Simulation summary

According to rev-vdW-DF2, the reaction Ta(N(CH3)2)4(NH2)* + H* → Ta(N(CH3)2)3(NH2)* + HN(CH3)2* on N-terminated ε-TaN(10-11) (remark: a much lower path may exist) has a Ta-N distance in the transition state (breaking bond) of 2.58 Å, a N-H distance in the transition state (forming bond) of 1.39 Å, a magnitude of the transition state's imaginary frequency (rigid slab) of 1379 cm-1, a net Bader charge on the adsorbate in the transition state of 0.09 e and a zero-point correction to the forward barrier of -0.03 eV.